According to r²SCAN, BaCaPtAs2 (barium calcium platinum arsenide) in #12 has a ρ of 6.39 g cm⁻³, a decomposition energy (negative if stable) of 68 meV/atom, a cohesive energy (E_coh) of 4.25 eV per atom and a Fermi-level density of states of 0.27 per eV per atom.
According to r²SCAN, Nb2S (niobium sulfide) in #129 has a ρ of 6.83 g cm⁻³, a cohesive energy (E_coh) of 6.04 eV per atom and a Fermi-level density of states of 0.696 per eV per atom.
According to r²SCAN, SrRe2O7 (strontium rhenium oxide) in #15 (no spin) has a ρ of 8.00 g cm⁻³ and a cohesive energy (E_coh) of 5.70 eV per atom.
According to r2SCAN+U, Al2VO4 (aluminum vanadium oxide) in #63 has a ρ of 4.18 g cm⁻³ and a decomposition energy (negative if stable) of 47 meV/atom.